First-principles data

According to RPBE//r2SCAN+rVV10, the reaction Al(hfac)3* → Al(hfac)3(g) at the added Al atom (originally bonded to 5 F) on α-AlF3 (01-12) surface with one additional AlF3 unit on it (cell area 1.92 nm²) (remark: not checked against measurements; a state may be metastable) has a desorption energy (E_des) of the etch product of -0.90 eV. According to r2SCAN+rVV10, wurtzite ZnO doped with 16.7% Be on the cation sites (zero external stress, random alloy modelled by one Zn40Be8O48 SQS) (remark: not checked against measurements) has an electromechanical coupling factor kt² of 6.7 %. According to transition-state theory on optB88-vdW//r2SCAN+rVV10, the reaction Mo(NtBu)2(NMe2)2 → Mo(NtBu)2(NMe2)* + NMe2* (Mo(NtBu)2(NMe2)2 = bis(tert-butylimido)bis(dimethylamido)molybdenum) at a full inhibitor layer of aniline (bound by aniline → C6H6N* + ½ H2; 2.6 per nm²), less one molecule per cell, on bare Mo(110) surface (surface cell area 1.54 nm², p = 10 Pa) (remark: not checked against measurements; an unconfirmed saddle; with estimated vibrations) has a log10 of the first-order rate constant for reaction of the adsorbed species, in s⁻¹, at 250 °C of 5.0. According to transition-state theory on rev-vdW-DF2//r2SCAN+rVV10 (no better than guessing on published processes), the initial uptake of tricarbonyl(trimethylenemethane)ruthenium after the inhibitor benzenethiol (100 Pa; a layer with a one-molecule gap in each cell wherever it stays) on clean TiN(100) vs. a-SiO2 with 4.1 OH/nm² (under 10 Pa of precursor) (remark: this method missed its lab check on sticking probabilities; first steps on ideal surfaces, not a film's selectivity; one patch of a glass that a learned potential made; the limits are for a further step that takes 1 s or no time; the reference surface relaxed to a lower form; the slab has a lower form; this approach missed its lab check on selectivity; uptake on TiN(100) is rough) has a lower bound on log₁₀(r_TiN(100)/r_SiO2) at 250 °C of -4.3, a lower bound on log₁₀(r_TiN(100)/r_SiO2) at 350 °C of -5.0, an upper estimate of the log10 relative uptake rate, TiN (100) versus SiO2, at 250 °C of -2.0 and an upper estimate of the log10 relative uptake rate, TiN (100) versus SiO2, at 350 °C of 0.4. According to B2GP-PLYP-D3(BJ)//ωB97X-D3(BJ), gaseous SiCl3 (name: silicon trichloride) (remark: not checked against measurements) has a VIE of 9.12 eV, an electron affinity (vertical) of 1.82 eV and a vertical detachment energy of the anion of 3.69 eV. At the rev-vdW-DF2 level, the Al–Cl bond cleavage AlCl* → Al* + Cl* on the Al/Ir-terminated (110) face of IrAl shows a d(Al–Cl) at the transition state for the bond being cleaved of 2.78 angstrom, a rigid-slab imaginary frequency at the first-order saddle point, given as a positive number of 112 cm-1, a net atomic Bader charges summed over the adsorbate in the transition state of 0.58 e and a zero-point energy correction to the forward activation energy of -0.02 eV. According to ωB97M(2)//PBE0-D3(BJ), the gas-phase reaction SeH(NiPr2) → SeH(NHiPr) + propene (remark: not checked against measurements) has a ΔrH(298 K) of 69.7 kJ/mol. At the RPBE + transition-state theory with r2SCAN vibrations level, the point defect Sc_i in ScSi (scandium monosilicide) (No. 63) (remark: the same calculation in r2SCAN missed its lab check on diffusion in compounds) shows a lg D of the migrating defect in the [010] direction (b axis), D in cm² s⁻¹, 300 °C of -13.5. According to r2SCAN, GaN (P63mc) (wurtzite structure, in biaxial tension in (11-20), equal strains in the plane, free along its normal) has a bond distance r_Ga–N (bond with the largest elongation, ε_biaxial = 10%) of 2.142 angstrom and a bond distance r_Ga–N (bond with the largest elongation, ε_biaxial = 12%) of 2.195 angstrom. At the r2SCAN+rVV10 with spin–orbit coupling level, Ga_ad on free-standing ML GaSe (remark: such values missed their lab check) shows a (+/0) thermodynamic transition level above the valence band edge of 1.87 eV, a (+/0) thermodynamic transition level below the conduction band edge of 0.70 eV, an ε(+1/0) − E_vac of -4.19 eV, a (0/-) thermodynamic transition level above the valence band edge of 2.02 eV, a (0/-) thermodynamic transition level below the conduction band edge of 0.55 eV and an ε(0/-1) − E_vac of -4.03 eV. At the transition-state theory on rev-vdW-DF2//r2SCAN+rVV10 level, the reaction Ru(C6H6)(chd) → Ru(chd)* + C6H6* (Ru(C6H6)(chd) = (benzene)(1,3-cyclohexadiene)ruthenium) at a full inhibitor layer of butanethiol (bound by BuSH → C4H9S* + ½ H2; 5.6 per nm²), less one molecule per cell, on bare TiN(100) surface (surface cell area 1.78 nm², p = 10 Pa) (remark: not checked against measurements; from a constrained structure, not a true saddle; its electronic state is in doubt; the final products' energy is unknown; the inhibitors move aside, over an unknown barrier; the reference layer relaxed to a lower form; with estimated vibrations) shows a log10 of the net rate per site in s⁻¹ at 150 °C, ignoring competing reactions of -48.8, a log10 of the net rate per site in s⁻¹ at 250 °C, ignoring competing reactions of -39.7 and a log10 of the net rate per site in s⁻¹ at 350 °C, ignoring competing reactions of -33.5. At the r2SCAN-D4//ωB97X-D3(BJ) level, the gas-phase dissociative electron attachment e⁻ + S(OH)(OiPr) → S(OiPr) + OH⁻ (remark: not checked against measurements) shows a thermochemical onset at 0 K of 1.36 eV.